First-principles data

Cu in bcc W at the Σ = 3 symmetric tilt boundary, GB plane (111), rotation axis [1-10], solute concentration at the boundary of 1 atom/0.70 nm² by RPBE (remark: the same calculation in r2SCAN missed its lab check) -> segregation energy at the preferred site with respect to the substitutional position in bulk W (negative = exothermic) -1.15 eV
Cu at the coincidence-site interface joining W(001) to TiN(001), solute occupying the most compressed W site, one per 0.80 nm², surface cells matched 8:9, rotated by 45°, TiN strained -0.2% and -0.2% by r²SCAN (remark: not checked against measurements; an idealized interface, with no sites tried inside the TiN) -> segregation energy ΔE_seg from a bulk W substitutional site (negative if bound) -1.74 eV